DFT results

a cluster of 4 magnesium atoms on adsorbate-free CoSi₂(111) whose surface is a Si-Co-Si trilayer (most favorable lying-down configuration) was studied in r2SCAN+rVV10, where its shortest Mg-Mg distance in the cluster equals 3.79 Å, its minimum distance to surface Si atoms equals 2.58 Å, its net Bader charge of the cluster equals 5.88 e, its Σm_Hirshfeld over the cluster atoms (spin only) equals 0.0 Bohr magnetons and its adhesion energy from a single-point free-cluster reference at the supported geometry (positive if bound) equals 10.79 eV.